compound; case; functional; remark; log10 of the equilibrium fractional coverage by the intact molecule, ignoring reactions (250 °C)
amorphous SiO2 with 4.1 OH per nm²; "H2 adsorbed on a full inhibitor layer of (dimethylamino)dimethyl(octyl)silane (bound by SiMe2(nOct)(NMe2) + H* → SiC10H23* + C2H7N; 2.8 per nm²), 1.45 nm² cell, gas at 10 Pa"; transition-state theory on rev-vdW-DF2//r²SCAN+rVV10; "r2SCAN+rVV10 missed its lab check on layers' densities and losses; one patch of a glass that a learned potential made; the reference surface relaxed to a lower form; the slab has a lower form"; -9.2